DFT results

| compound | space group | case | theory | result |
|---|---|---|---|---|
| Pt4Zn2InGa | Amm2 | - | DFT-PBEsol | density of states within about 0.4 eV of the Fermi level 0.263 states/eV per atom |
| monoclinic MnZnSnCuSe<sub>4</sub> | C2, No. 5 | - | hybrid DFT (HSE06) | density of states within about 0.4 eV of the Fermi level 0.133 states/eV per atom; spin polarisation near the Fermi level -29.23 %; largest spin moment on one atom 4.498 μB |
| orthorhombic Al<sub>8</sub>Ir<sub>2</sub>Ti | Immm, No. 71 | - | HSE12 | density of states within about 0.4 eV of the Fermi level 0.198 states/eV per atom |
| tetragonal VZrGe | I4/mmm, No. 139 | - | DFT-PBEsol | density of states within about 0.4 eV of the Fermi level 0.614 states/eV per atom |
| tetragonal ZnPt<sub>9</sub>Sc<sub>2</sub> | P4/mmm, No. 123 | neutral platinum vacancy defect (VPt) (site 4 of 4), 24-atom cell | optB88-vdW | density of states within about 0.4 eV of the Fermi level 0.668 states/eV per atom |
| 4Hb-TaSe2 | P63/mmc | - | rev-vdW-DF2 | density of states within about 0.4 eV of the Fermi level 0.564 states/eV per atom |
| V4W5 | I4/mmm | - | TM | density of states within about 0.4 eV of the Fermi level 0.804 states/eV per atom |
| monoclinic Au<sub>12</sub>Ba | C2/m, No. 12 | indium-on-gold substitution (InAu) (site 2 of 3), 1 in 24 | hybrid DFT (HSE06) | density of states within about 0.4 eV of the Fermi level 0.232 states/eV per atom |